{"formula": "amorphous Si₃N₄ with 4.3×10¹⁴ cm⁻² NH₂ and 4.3×10¹⁴ cm⁻² NH", "case": "reaction N-H* + SiMe2Cl2 → N-SiMe2Cl* + HCl (SiMe2Cl2 = dichlorodimethylsilane), in-plane cell area 1.16 nm²", "xc": "r2SCAN+rVV10", "remark": "not checked against measurements; its edge-sharing tetrahedra may be unusually reactive; one patch of a glass that a learned potential made; other bonds change too; the adsorbed by-product has given its proton to another atom; the slab has a lower form", "reaction energy (from the separated reactants to the adsorbed products) [eV]": -1.25, "desorption energy of the gaseous product [eV]": 1.05}
{"formula": "silicon", "case": "Hᵢ diffusion, path: the lowest for long-range travel, charge -1", "xc": "r2SCAN", "remark": "this method missed its lab check", "migration volume (positive if pressure raises the barrier) [Å³]": -1.0, "slope of the migration barrier with tensile biaxial strain in the (001) plane [meV/%]": 8, "slope of the migration barrier with tensile strain under uniaxial stress along [110] (minimum over orientations) [meV/%]": -27, "slope of the migration barrier with tensile strain under uniaxial stress along [110] (maximum over orientations) [meV/%]": 34}
{"formula": "Be-doped tetragonal (P42/nmc) HfO₂ with Be on 3.12% of cation sites and compensating vacancies on 1.56% of O sites", "case": "coherent with the (001) plane of the polar phase at -2% biaxial strain, in its own most stable orientation, one SQS supercell (Hf₃₁BeO₆₃)", "xc": "r2SCAN+rVV10", "remark": "the tetragonal cell is distorted, and is tetragonal only on average", "effective coordination number of Be": 3.9, "mean bond length of Be [Å]": 1.659, "effective coordination number of Hf": 6.6, "mean bond length of Hf [Å]": 2.120, "effective coordination number of O": 3.3, "mean bond length of O [Å]": 2.097}
{"formula": "aluminum", "sg": "Fm3̄m", "case": "manganese replacing aluminum at the intrinsic stacking fault on the (111) plane", "xc": "r2SCAN", "remark": "this method missed its lab check; the reference site may not be converged", "change in the fault energy per 1% of sites (estimated for a dilute random solution) [mJ/m²]": 1.5}
{"formula": "reaction Al(Me-amd)Cl* → AlCl* + Me-amd* on Al-terminated θ-CuAl2(001)", "case": "Me-amd: N,N'-dimethylacetamidinate", "xc": "rev-vdW-DF2", "remark": "this method puts whole depositions too far uphill", "reaction energy (each species adsorbed separately) [eV]": 0.42}
{"formula": "a-In–Ga–Zn–O with cation ratio In:Ga:Zn = 2:1:1", "case": "O atom (bonded to 1 In, 1 Ga and 1 Zn; to 1 In, 1 Ga and 2 Zn without the defect; 2.57 Å from the defect) at an O vacancy holding one H (charge -1; as H on metal; the missing O was bonded to 2 In and 2 Zn; nearest metals Zn at 1.5 Å, In at 2.1 Å, In at 2.2 Å, Zn at 2.4 Å and In at 3.4 Å)", "xc": "HSE06 on r2SCAN geometries", "remark": "such values missed their lab check; a learned potential made the glass; it may ionize in a larger cell; metals trap two of the electrons, and in HSE06 such forms are almost never as stable as charge +1", "quadrupole coupling C_Q of ¹⁷O [MHz]": 5.93}
{"formula": "gas-phase dissociative ionization e⁻ + i-C3F7CN → CF3CFCN⁺ + CF3 + 2 e⁻", "case": "parent molecule: heptafluoroisobutyronitrile", "xc": "ωB97M-V//ωB97X-D3(BJ)", "thermochemical threshold energy at 0 K [eV]": 13.68}
{"formula": "clean Pt(111)", "case": "reaction HfCl4 → HfCl3* + Cl*, in-plane cell area 1.07 nm²", "xc": "r2SCAN+rVV10", "remark": "this method missed its lab check on barriers; its electronic state is in doubt", "activation barrier (from the adsorbed state) [eV]": 0.32, "transition-state energy (relative to the separated reactants) [eV]": -1.68}